Calculated properties

GGA-PBEsol predicts that the (010) facet of PdSeTe (space group P2<sub>1</sub>/m) (5.9 Å thin film) has a density of states within about 0.2 eV of the Fermi level of 0.369 states/eV per atom.
r²SCAN gives the (001) facet of ScPdGa intermetallic (space group Pnma) (11.2 Å thin film) a work function of 4.48 eV.
HISS+SOC predicts that ordered Sr<sub>0.5</sub>Ca<sub>0.5</sub>I<sub>2</sub> (space group P2/m) has a calculated smallest direct gap of 4.798 eV and a hole mass (harmonic mean over directions) of 0.744 m_e.
r²SCAN predicts that Zr3N2 (space group R-3c) has a volume of 14.5 Å³ per atom.
rev-vdW-DF2 predicts that MoSeTe<sub>3</sub>V (space group C2/m) has a density of states within about 0.4 eV of the Fermi level of 0.645 states/eV per atom.
PET-OMat-S (machine-learned potential) gives KRhS<sub>2</sub> (potassium rhodium sulfide) (space group C2/m) a bulk modulus of 66 GPa.
GGA-PBEsol predicts that the (010) facet of NiPS (space group Pca2<sub>1</sub>) (11.0 Å thin film) has a surface energy of 0.40 J/m².
HSE predicts that neutral Cu in an interstitial position (Cu<sub>i</sub>) in MnS<sub>2</sub> (manganese sulfide) (space group Pm) (24 atoms per supercell) has a density of states within about 0.4 eV of the Fermi level of 0.221 states/eV per atom, a spin polarisation near the Fermi level of 18.23 %, a net spin moment of the cell of 0.643 μB and a largest spin moment on one atom of 3.631 μB.
HSE predicts that Nb<sub>2</sub>C (niobium carbide) (space group Pbcn) has a density of states within about 0.4 eV of the Fermi level of 0.341 states/eV per atom.
PET-OMAD-S (machine-learned potential) gives Ba3Sr (space group Cmcm) a volume of 56.3 Å³ per atom.
GGA-PBEsol predicts that CoFe intermetallic (space group Pm-3m) has a density of states within about 0.2 eV of the Fermi level of 0.819 states/eV per atom, a mean Fermi velocity of 3.235 10⁵ m/s, a spin polarisation near the Fermi level of -67.13 % and a largest spin moment on one atom of 2.683 μB. In the lab, it shows an ordered moment of 3.05 μB (ordered CsCl type, for Fe, approximate).
PBEsol+DMFT gives a neutral Hf monovacancy (v<sub>Hf</sub>) in HfZrVS<sub>6</sub> (hafnium zirconium vanadium sulfide) (space group R3) (36 atoms per supercell) a largest lasting moment of a d shell in the paramagnet of 0.108 μB and a largest instantaneous moment of a d shell of 1.723 μB.
r²SCAN gives the (10-10) facet of CaZnGe (calcium zinc germanide) (space group P-62m) (17.9 Å thin film) a work function of 2.77 eV.
BLYP predicts that Ag<sub>3</sub>CuAl<sub>2</sub> intermetallic (space group P3m1) has a density of states within about 0.4 eV of the Fermi level of 0.295 states/eV per atom.
r²SCAN predicts that RuCo<sub>5</sub>Cu<sub>2</sub> intermetallic (space group Immm) has a density of 9.337 g/cm³, a mean distance to the nearest neighbour of 2.523 Å, a lattice constant a of 5.047 Å, a lattice constant b of 5.110 Å, a lattice constant c of 7.211 Å and a mean distance from Co to its 12 nearest neighbours of 2.543 Å.
GAM predicts that a neutral Ti-on-Sr antisite (site 2 of 2) in Sr3NbTi2O9 (space group P-3m1) (30-atom cell) has a density of states within about 0.4 eV of the Fermi level of 0.276 states/eV per atom.
r²SCAN gives the (100) surface of Bi2Te2Se (space group P21/m) (12.3 Å film) an electron affinity of 4.52 eV.
SevenNet-0 (machine-learned potential) predicts that a neutral S monovacancy (V<sub>S</sub>) in C<sub>2</sub>SSiTi<sub>4</sub> (space group P-6m2) (32-atom cell, μ<sub>i</sub> = μ<sub>i</sub>(pure element)) has a defect formation energy of 2.63 eV.
OFR2 gives neutral Ru on the Co site (Ru<sub>Co</sub>) (next to 8 Al, 4 Co and 2 Ru) in RuCoAl<sub>2</sub> intermetallic (space group Pmm2) (24-atom cell, μ<sub>i</sub> = μ<sub>i</sub>(pure element)) (remark: doubtful: it includes the strain energy of another functional's geometry) a defect formation energy of -0.10 eV.
HSE gives Ru<sub>3</sub>Rh<sub>4</sub>Co<sub>7</sub> intermetallic (space group P3m1) a density of states within about 0.4 eV of the Fermi level of 0.576 states/eV per atom, a spin polarisation near the Fermi level of -3.93 % and a largest spin moment on one atom of 2.236 μB.
r²SCAN predicts that Fe replacing Cr (Fe<sub>Cr</sub>) in WMo<sub>2</sub>Cr intermetallic (space group P4/mmm) (sublattice concentration 1/8) (remark: doubtful: the cells may be in different spin or electronic states, so their differences needn't come from the stated change) has a density of states within about 0.4 eV of the Fermi level of 0.567 states/eV per atom, a spin polarisation near the Fermi level of 8.64 % and a net spin moment of the cell of 4.072 μB.
r²SCAN gives the (11-20) facet of LaO<sub>6</sub>PbSb (space group P312) (10.9 Å thin film) a surface energy of 1.18 J/m².
r²SCAN predicts that Cd substituting for In (site 6 of 6) in In6P2AsSb3 (space group Pmm2) (1 in 12) has a lattice constant a of 4.412 Å, a lattice constant b of 4.375 Å, a lattice constant c of 19.02 Å, a mean distance from the doped site to its 4 nearest neighbours of 2.708 Å and a change in volume per atom of -0.395 %.
GGA-PBEsol predicts that neutral H in an interstitial position (H<sub>i</sub>) in Cu<sub>14</sub>ZnIn intermetallic (space group P4/mmm) (32-atom cell, μ<sub>i</sub> = μ<sub>i</sub>(pure element)) has a defect formation energy of 0.17 eV.